First-principles data

[transition-state theory on ωB97M-V//r²SCAN+rVV10] Al2O3 (amorphous, 7.2 surface F per nm²), reaction F* + HfCl4 → Cl* + HfFCl3, 1.11 nm² periodic slab, gas held at 10 Pa (remark: r2SCAN+rVV10 missed its lab check on sticking probabilities; a higher saddle may lie on the way; a lower path may exist; one patch of a glass that a learned potential made; other bonds change too; the saddle may be that of another motion; the slab has a lower form; with estimated vibrations): log10 of the reverse rate constant in s⁻¹ (250 °C) = 3.9, log10 of the reaction probability per collision (250 °C) = -0.1
[transition-state theory on optB88-vdW//r²SCAN+rVV10] a-SiO2 with an OH site density of 4.1 sites/nm², reaction O-H* + Hf(NMe2)4 → O-Hf(NMe2)3* + HNMe2 (Hf(NMe2)4 = tetrakis(dimethylamido)hafnium) at a full inhibitor layer of (3-aminopropyl)triethoxysilane (bound by APTES + H* → SiC7H18NO2* + C2H6O; 1.4 per nm²), less one molecule per cell,, 1.45 nm² periodic slab, gas held at 10 Pa (remark: not checked against measurements; from a constrained structure, not a true saddle; one patch of a glass that a learned potential made; the slab has a lower form; with estimated vibrations): log10 of the reverse rate constant in s⁻¹ (250 °C) = 3.2, log10 of the reaction probability per collision (250 °C) = 0.0
[transition-state theory on HSE06-D3(BJ)//r²SCAN+rVV10] amorphous Si3N4 film surface with NH2 and NH site densities of 4.3 and 4.3 nm⁻², respectively, reaction Ru(PhEt)(Et-chd) → Ru(PhEt)* + Et-chd (Ru(PhEt)(Et-chd) = (1-ethyl-1,4-cyclohexadiene)(ethylbenzene)ruthenium), 1.16 nm² periodic slab, gas held at 10 Pa (remark: r2SCAN+rVV10 missed its lab check on sticking probabilities; a lower path may exist; an approximate top, which may be no true saddle; its edge-sharing tetrahedra may be unusually reactive; one patch of a glass that a learned potential made; the slab has a lower form): log10 of the reverse rate constant in s⁻¹ (250 °C) = 11.2, log10 of the reaction probability per collision (250 °C) = -12.2
[transition-state theory on rev-vdW-DF2//r²SCAN+rVV10] clean amorphous HfO2, reaction Hf(NEtMe)4 → Hf(NEtMe)3* + NEtMe* (Hf(NEtMe)4 = tetrakis(ethylmethylamido)hafnium), 1.19 nm² periodic slab, gas held at 10 Pa (remark: this method missed its lab check on sticking probabilities; crowded by its periodic images; one patch of a glass that a learned potential made): log10 of the reverse rate constant in s⁻¹ (250 °C) = 1.5, log10 of the reaction probability per collision (250 °C) = 0.0
[transition-state theory on rev-vdW-DF2//r²SCAN+rVV10] bare Ru(0001), reaction [C2H2O2]H* + RuO4 → [C2H2O2]ORuO2(OH)* at a full inhibitor layer of acetic acid (bound by AcOH → C2H3O2* + ½ H2; 7.6 per nm²), 1.57 nm² cell, gas at 10 Pa (remark: not checked against measurements; each molecule is taken to wait as the bound ion; from a constrained structure, not a true saddle; with estimated vibrations): log10 of the reverse rate constant in s⁻¹ (250 °C) = 2.0
[transition-state theory on r²SCAN+rVV10] clean tungsten (110) surface, reaction Si(nBu)(OH)3 → Si(nBu)(OH)2* + OH* (Si(nBu)(OH)3 = butyltrihydroxysilane), 1.13 nm² periodic slab, gas held at 10 Pa (remark: this method missed its lab check on sticking probabilities): log10 of the reverse rate constant in s⁻¹ (250 °C) = 5.7
[transition-state theory on rev-vdW-DF2//r²SCAN+rVV10] bare Mo(110), reaction Mo(cht)(CO)3 → Mo(cht)(CO)2* + CO* (Mo(cht)(CO)3 = tricarbonyl(cycloheptatriene)molybdenum) at a full inhibitor layer of butanethiol (bound by BuSH → C4H9S* + ½ H2; 5.9 per nm²), less one molecule per cell,, 1.54 nm² cell, gas at 10 Pa (remark: not checked against measurements; a higher saddle may lie on the way; a spectator ligand has slipped on or left its metal; from a constrained structure, not a true saddle; other bonds change too; the inhibitors move aside, over an unknown barrier; the top may be a constrained point on the way into the layer; with estimated vibrations): log10 of the reverse rate constant in s⁻¹ (250 °C) = -6.9
[transition-state theory on rev-vdW-DF2//r²SCAN+rVV10] clean TiN(100) surface, reaction MoO2Cl2 → MoO2Cl* + Cl* at a full inhibitor layer of butanal (bound by butanal → C4H7O* + ½ H2; 5.6 per nm²), 1.78 nm² periodic slab, gas held at 10 Pa (remark: not checked against measurements; from a constrained structure, not a true saddle; the top may be a constrained point on the way into the layer; with estimated vibrations): log10 of the reverse rate constant in s⁻¹ (400 °C) = 5.2